First-principles data

Calculations on ordered Ge₀.₁Si₀.₉ (space group Cm, No. 8) with GFN1-xTB (tight binding) yield a lowest optical phonon at the zone centre (negative if imaginary) of 89.05 cm⁻¹.

With MACE-MPA-0 (machine-learned potential), we obtain for CdHgSSe (space group P3m1, No. 156) (biaxial ε∥ = -1%, (0001) plane) a lowest optical phonon at the zone centre (negative if imaginary) of 30.42 cm⁻¹.

Calculations on Ru₃Co₂Ni (space group P3̄m1, No. 164) with SevenNet-0 (machine-learned potential) yield a lowest optical phonon at the zone centre (negative if imaginary) of 72.84 cm⁻¹.

Calculations on Hf4S7Se (space group R3m) with PET-OMAD-S (machine-learned potential) yield a lowest optical phonon at the zone centre (negative if imaginary) of 48.19 cm⁻¹.

With GFN1-xTB (tight binding), we obtain for PbGe₅C₂ (space group P3m1, No. 156) a lowest optical phonon at the zone centre (negative if imaginary) of 13.12 cm⁻¹.

Calculations on In₂NAs (space group R3m, No. 160) (biaxial ε∥ = -2%, (0001) plane) with DFT-PBE yield a lowest optical phonon at the zone centre (negative if imaginary) of 52.26 cm⁻¹.

With DFT (LDA), we obtain for HgCuSTe (space group P3m1, No. 156) a lowest optical phonon at the zone centre (negative if imaginary) of 35.88 cm⁻¹.

With PET-MAD-S 1.6 (machine-learned potential), we obtain for TaW2Mo3 (space group Pm) a lowest optical phonon at the zone centre (negative if imaginary) of 104.4 cm⁻¹.

Calculations on LiAsF₄ (space group C2/m, No. 12) with PBE+D3(BJ) yield a lowest optical phonon at the zone centre (negative if imaginary) of -238.7 cm⁻¹, a mean electronic relative permittivity of 2.742 and a long-wavelength refractive index (mean over directions) of 1.656.

Calculations on Mg3HgF8 (space group C2/m) with DFT-PBEsol yield a lowest optical phonon at the zone centre (negative if imaginary) of 58.49 cm⁻¹.

With DFT-PBEsol, we obtain for InAl₂P₂Sb (space group P3m1, No. 156) a lowest optical phonon at the zone centre (negative if imaginary) of 45.61 cm⁻¹.

With MEAM (force field), we obtain for hcp Mg (space group P6₃/mmc, No. 194) (biaxial ε∥ = +1.5%, (101̄0) plane) a lowest optical phonon at the zone centre (negative if imaginary) of 131.0 cm⁻¹.

With MACE-MPA-0 (machine-learned potential), we obtain for a sheet of NbTeSe a lowest optical phonon at the zone centre (negative if imaginary) of 85.94 cm⁻¹.

With PBE+D3(BJ), we obtain for Sb2S3 (space group Pnma) (+1.5% uniaxial strain along [010]) a lowest optical phonon at the zone centre (negative if imaginary) of 23.49 cm⁻¹.

With r2SCAN+D3(BJ)-ATM, we obtain for 2H-WSe₂ (biaxial ε∥ = -3.6%, (0001) plane) a lowest optical phonon at the zone centre (negative if imaginary) of 20.97 cm⁻¹.

With Tersoff (force field), we obtain for ordered Ge₀.₁₂₅Si₀.₈₇₅ (space group Amm2, No. 38) (under 3 GPa pressure) a lowest optical phonon at the zone centre (negative if imaginary) of 135.8 cm⁻¹.

With DFT (LDA), we obtain for ordered Al₀.₅Ga₀.₅P (space group P4̄m2, No. 115) a lowest optical phonon at the zone centre (negative if imaginary) of 117.5 cm⁻¹.

With PET-OMat-S (machine-learned potential), we obtain for FeRhPtAl (space group Pmmm, No. 47) a lowest optical phonon at the zone centre (negative if imaginary) of 93.37 cm⁻¹.

With DFT-r2SCAN, we obtain for A15 V₃Si (under 4 GPa pressure) (remark: doubtful) a lowest optical phonon at the zone centre (negative if imaginary) of 95.09 cm⁻¹.

With MACE-MPA-0 (machine-learned potential), we obtain for beta-NiZn (space group Pm-3m) (-3.6% uniaxial strain along [001], other dimensions held) a lowest optical phonon at the zone centre (negative if imaginary) of 229.7 cm⁻¹.

Calculations on MgSiN₂ (space group R3m, No. 160) with DFT-PBEsol yield a lowest optical phonon at the zone centre (negative if imaginary) of 198.0 cm⁻¹, a mean electronic relative permittivity of 4.830 and a long-wavelength refractive index (mean over directions) of 2.198.

With rigid-ion Morse (force field), we obtain for BaAl₂ZrO₆ (space group R32, No. 155) (under 4 GPa pressure) a lowest optical phonon at the zone centre (negative if imaginary) of -234.1 cm⁻¹.

Calculations on BaIn₂ (space group P4/nmm, No. 129) (uniaxial [110] strain of -3%) with DFT-r2SCAN yield a lowest optical phonon at the zone centre (negative if imaginary) of 49.60 cm⁻¹.

With DFT-PBEsol, we obtain for AlTaO₄ (space group Cmmm, No. 65) a lowest optical phonon at the zone centre (negative if imaginary) of 111.8 cm⁻¹.

Calculations on LiPtCu (space group Imma, No. 74) with SevenNet-0 (machine-learned potential) yield a lowest optical phonon at the zone centre (negative if imaginary) of 44.06 cm⁻¹.

Calculations on TlSrLaWO6 (space group F-43m) with PET-OMat-S (machine-learned potential) yield a lowest optical phonon at the zone centre (negative if imaginary) of -146.9 cm⁻¹.

Calculations on TlCl (space group Cmcm, No. 63) with DFT-PBEsol yield a lowest optical phonon at the zone centre (negative if imaginary) of 21.70 cm⁻¹, a mean electronic relative permittivity of 5.340 and a long-wavelength refractive index (mean over directions) of 2.311. Experiment gives TlCl (CsCl type, Pm-3m) a refractive index of 2.223 (at 650 nm). Experiment gives TlCl (Pm-3m) an electronic permittivity of 5.

With DFT (LDA), we obtain for SeMoO₆ (space group P4/mmm, No. 123) a lowest optical phonon at the zone centre (negative if imaginary) of -237.8 cm⁻¹.

With DFT-r2SCAN, we obtain for InGaAlP₃ (space group P3m1, No. 156) a lowest optical phonon at the zone centre (negative if imaginary) of 61.09 cm⁻¹.

With r2SCAN+rVV10, we obtain for GaP (space group P6₃/mmc, No. 194) a lowest optical phonon at the zone centre (negative if imaginary) of -97.12 cm⁻¹.

Calculations on ordered In₀.₅Ga₀.₅Sb (space group P3m1, No. 156) with PET-MAD-S 1.6 (machine-learned potential) yield a lowest optical phonon at the zone centre (negative if imaginary) of 41.68 cm⁻¹.

Calculations on MnSnSe₃ (space group R3, No. 146) with MACE-MPA-0 (machine-learned potential) yield a lowest optical phonon at the zone centre (negative if imaginary) of 52.57 cm⁻¹.